DFT results

Formula & Space group & System & Method & Remark & Result \\
\hline
Mg$_{2}$CdAs$_{2}$ (magnesium cadmium arsenide) & P-4m2 & silver at the magnesium position (Ag$_\text{Mg}$), 8.33% Ag & DFT (PBE) & - & lattice parameter along the a axis 3.931 Å; lattice parameter c 7.153 Å; mean dopant-site bond length (CN = 11) 3.116 Å; relative change in volume per atom -0.056 % \\
beta-TaNO & P2$_{1}$/c & - & DFT (PBE) & - & enthalpy of formation -1.91 eV/atom \\
WMoTe4 & Pmma & sheet, 1 layer & rSCAN & doubtful: it includes the strain energy of another functional's geometry & enthalpy of formation -0.20 eV/atom \\
ordered Hf$_{0.5}$Ti$_{0.5}$Te$_{2}$ & P-3m1 & bismuth at the hafnium position (Bi$_\text{Hf}$), 1 in 4 & DFT (PBE) & doubtful: it includes the strain energy of another functional's geometry & substitution energy E$_{sub}$ 3.25 eV \\
Mg$_{4}$GeSnO$_{8}$ & P3m1 & zinc at the magnesium position (Zn$_\text{Mg}$) (site 2 of 2), 1 in 8 & hybrid DFT (HSE06) & - & calculated largest energy gap near the Fermi level 3.914 eV; calculated HOMO-LUMO gap 3.914 eV \\
HfZrNbN3 & Fmm2 & - & PET-MAD-S 1.6 (machine-learned potential) & - & mean atomic volume 11.6 Å3/atom \\
AlInAsSb & R3m & (11-20) slab, 3.9 Å film & DFT (PBEsol) & - & CBM depth below vacuum 3.98 eV \\
Ge$_{2}$Si$_{2}$C & Cm & - & DFT (r2SCAN) & - & electronic density of states near the Fermi level (within about 0.4 eV) 0.114 states/eV per atom \\